Computed values

NaLiO2 (P6_3/mmc), (11-20) face, 4.9 Å thick film by HISS => valence band maximum below the vacuum level 5.2 eV
TiSiC2 (Pmc21), (010) surface, 11.9 Å film by HSE06 => valence band maximum below the vacuum level 4.0 eV
hafnium(IV) sulfide (HfS2), freestanding sheet by sX-LDA => valence band maximum below the vacuum level 6.8 eV
strontium pyroniobate (Sr2Nb2O7) (C2/m), (1 1 0) face, 5.6 Å thick film by r2SCAN+D3(BJ) => valence band maximum below the vacuum level 6.7 eV
InGaN2 (Pmc2_1), (0 1 0) face, 11.6 Å thick film by PBEsol => valence band maximum below the vacuum level 4.9 eV
KNa2P (Fm-3m), (110) surface, 12.7 Å film by LDA => valence band maximum below the vacuum level 2.7 eV
Ga4Al2AsSb5 (C2), (100) surface, 19.2 Å film by PBEsol => valence band maximum below the vacuum level 4.6 eV
CdAlSbS (R3m), (11-20) face, 6.4 Å thick film by N12 => valence band maximum below the vacuum level 5.0 eV
CoI2O6 (P2_1), (1 0 0) face, 10.8 Å thick film by HSE12 => valence band maximum below the vacuum level 7.4 eV
Zn4SSe3 (P3m1), (11-20) surface, 3.9 Å film by PBEsol => valence band maximum below the vacuum level 6.1 eV
CdZn4S5 (Imm2), (1 0 0) face, 7.7 Å thick film by r2SCAN+D3(BJ) => valence band maximum below the vacuum level 6.3 eV
Ba4BiI5 (Immm), (1 0 0) face, 5.2 Å thick film by HSE12s => valence band maximum below the vacuum level 4.0 eV
RhGaSe3 (P2_1/m), freestanding sheet, 2 monolayers by TASK => valence band maximum below the vacuum level 5.7 eV
GaAlP2 (P2_1/m), (0 0 1) face, 6.4 Å thick film by PBEsol => valence band maximum below the vacuum level 5.7 eV
BaAlSnH (P3m1), (11-20) face, 4.6 Å thick film by r²SCAN => valence band maximum below the vacuum level 3.7 eV
dipotassium tetrafluorozincate (K2ZnF4) (I4/mmm), (0 0 1) face, 13.0 Å thick film by PBEsol => valence band maximum below the vacuum level 5.4 eV